Si(100)-(2×1):H with one H per dimer atom, reaction SiMe3(NMe2) → SiMe3* + NMe2* (opening one of the surface's Si-Si bonds; SiMe3(NMe2) = (dimethylamino)trimethylsilane), 1.18 nm² cell
functional: optB88-vdW//r²SCAN+rVV10
remark: r2SCAN+rVV10 missed its lab check on barriers
E<sub>a</sub> from the adsorbed state: 1.95 eV
transition-state energy relative to the separated reactants: 1.34 eV

amorphous InGaZnO<sub>4</sub> with a low mass density of 4.75 g cm⁻³, O atom (bonded to 2 In, 1 Ga and 1 Zn; 2.59 Å from the defect) at an O vacancy holding one H (charge +1; as H on metal; the missing O was bonded to 2 Ga and 1 Zn; nearest metals Zn at 2.0 Å, Ga at 2.5 Å, Ga at 3.3 Å, In at 3.6 Å and In at 3.7 Å)
functional: HSE06 on r²SCAN geometries
remark: such values missed their lab check; a learned potential made the glass; includes a lasting rearrangement of the glass
nuclear quadrupole coupling constant C_Q of ¹⁷O: 4.71 MHz

hydroxylated monoclinic HfO2(001), with 7.6 bridging OH per nm², reaction O-H* + (O)2Hf(NEtMe)2* → (O)3Hf(NEtMe)* + HNEtMe (later ligand exchange; following O-H* + Hf(NEtMe)4 → O-Hf(NEtMe)3* + HNEtMe and then O-H* + O-Hf(NEtMe)3* → (O)2Hf(NEtMe)2* + HNEtMe; the grafted Hf is bonded to three O of the surface), 1.06 nm² cell
functional: r²SCAN+rVV10
zero-point correction to the activation barrier: -0.12 eV

TiN (space group Fm-3m), A step (close-packed, with a square microfacet) on the N-ended (111) surface, unreconstructed, one layer high, from the vicinal (223) surface with terraces 12.0 Å wide, second lowest-energy edge termination in PBEsol at midway chemical potentials, whose least coordinated atom is Ti with 3 neighbours, with 1.3 fewer N atoms per period than the crystal and its terraces would have, for the Ti atom with 3 neighbours within 2.53 Å
functional: DFT-PBEsol
outward relaxation perpendicular to the vicinal surface relative to the bulk-terminated position: -0.26 angstrom
average change from bulk in the lengths of bonds to neighboring atoms: -7.4 %
ε<sub>d</sub> − E<sub>F</sub> (occupied states only): -3.00 eV

the gas-phase oxygen transfer Ir(acac) + N2O → IrO(acac) + N2, acac: acetylacetonate
functional: ωB97X-D3(BJ)
298 K reaction entropy at 1 bar: 12.4 J/(mol K)
ZPE contribution to the enthalpy of reaction: -8.7 kJ mol⁻¹

transition state of the gas-phase reaction Al(CH3CH(CH3)O)(CH3)2 + cyclo[OSiH2OSiH2OSiH2OSiH2] → Al(OSiH2OSiH2OSiH2OSiH2CH3)(CH3CH(CH3)O)(CH3), singlet path; second reactant: a molecular model of a siloxane ring of four Si; surface modeled: silica
functional: ωB97X-D3(BJ)
d(Al–C) of the breaking bond: 2.11 angstrom
Mayer bond order for the Al-C bond being cleaved: 0.57
d(Si–O) of the breaking bond: 1.89 angstrom
Mayer bond order for the Si-O bond being cleaved: 0.59
Al-O distance (forming bond): 1.80 angstrom
Mayer bond index for the forming Al-O bond: 0.73

the gas-phase dissociative ionization e⁻ + BH3(py) → BH3⁺ + pyridine + 2 e⁻, py: pyridine
functional: PBE0-D3(BJ)//ωB97X-D3(BJ)
remark: not checked against measurements
thermochemical onset at 0 K: 13.24 eV

MgF<sub>2</sub>(110), reaction Mg* + TMEDA(g) → Mg(TMEDA)* (TMEDA = tetramethylethylenediamine) at a top Mg atom (originally bonded to 5 F), 1.58 nm² cell
functional: ωB97M-V//r²SCAN+rVV10
remark: not checked against measurements
ΔE<sub>rxn</sub> for the ligand-uptake step: -2.27 eV

oxygen interstitial (O_i) in a-In-Ga-Zn-O with In:Ga:Zn = 2:1:3, at a site where it rests at charge 0 as a peroxide ion, with O bonded to Zn at 2.01 Å, Zn at 2.01 Å, Zn at 2.05 Å, and O bonded to Zn at 1.92 Å, In at 2.20 Å
functional: DFT-r2SCAN
remark: a learned potential made the glass; not checked against measurements, and a related check on crystals missed; a single hole may be bound too weakly; one site in one model
effective Hubbard correlation energy U of the defect: -0.29 eV

gas-phase reaction GeI4 + H2O → GeI3(OH) + HI
functional: PBE0-D3(BJ)
remark: not checked against measurements
ΔrH(298 K): 55.5 kJ mol⁻¹
entropy of reaction, ΔS<sub>rxn</sub> (T = 298 K, P = 1 bar): 27 J/(mol K)

alpha-Al2O3 (space group R-3c), P on Al's site, net spin 1 μB at charge -3 and 0 μB at charge -4
functional: DD-r²SCAN
remark: one charge is never the lowest (negative U); an unsure charge correction; such barriers missed their lab check, and real ones can be far lower
classical electron capture barrier at charge -3 from the configuration coordinate diagram: 0.00 eV
Marcus barrier for electron capture in charge state -3: 0.00 eV

conversion of Zn(OH)(OSn(OH)<sub>3</sub>)(H<sub>2</sub>O)<sub>2</sub> into Zn(OH)(OOH)(H<sub>2</sub>O)<sub>2</sub> and Sn(OH)<sub>4</sub> by reaction with H<sub>2</sub>O<sub>2</sub> in water, undissociated molecules at 1 mol/L in pure water, no explicit solvent
functional: PBE0-D3(BJ)/SMD//B3LYP-D4
remark: checked against only a few measurements
reaction Gibbs energy Δ<sub>r</sub>G at 25 °C: 5.8 kJ mol⁻¹

hydroxylated ZrO<sub>2</sub>(-111) in the monoclinic phase, with 4.5 bridging OH/nm², reaction Zr(NMe2)4 → Zr(NMe2)3* + NMe2* (Zr(NMe2)4 = tetrakis(dimethylamido)zirconium) at a full inhibitor layer of (dimethylamino)trimethylsilane (bound by SiMe3(NMe2) + H* → SiC3H9* + C2H7N; 3.0 per nm²), less one molecule per cell,, 1.33 nm² cell, gas at 10 Pa
functional: transition-state theory on r²SCAN+rVV10
remark: not checked against measurements; from a constrained structure, not a true saddle; other bonds change too; with estimated vibrations
log10 of the frequency factor for reaction of the adsorbed molecule in s⁻¹ at 250 °C: 11.0
log10 of the rate constant from the adsorbed state in s⁻¹ at 250 °C: 2.3

reaction Al(acac)(CH3)* → Al(acac)* + CH3* on Al-terminated θ-CuAl2(001), acac: acetylacetonate
functional: optB88-vdW//rev-vdW-DF2
remark: the same calculation in rev-vdW-DF2 missed its lab check
forward barrier E<sub>a</sub>,fwd, referenced to the adsorbed reactant: 1.53 eV

the gas-phase ion-pair formation e⁻ + IrCl3(NH2) → IrCl2(NH2)⁺ + Cl⁻ + e⁻
functional: B2GP-PLYP-D3(BJ)//ωB97X-D3(BJ)
remark: not checked against measurements; spin-contaminated
thermochemical onset at 0 K: 7.21 eV

lanthanum substituted for hafnium at the head-to-tail 90° domain wall on the (011) plane of Hf<sub>0.5</sub>Zr<sub>0.5</sub>O<sub>2</sub> (space group Pca2_1), a twin that exchanges b and c, by the operation (a,c,b), cations ordered in planes that alternate along a, charge -1, defect at (0, 0, 0) of the non-polar parent's cell, one defect per 75 Å² of wall, wall moving with oxygen staying in its cation tetrahedron
functional: r²SCAN on r²SCAN+rVV10 geometries
remark: not checked against measurements
barrier to domain-wall motion in the defect-free reference, same wall area: 0.054 eV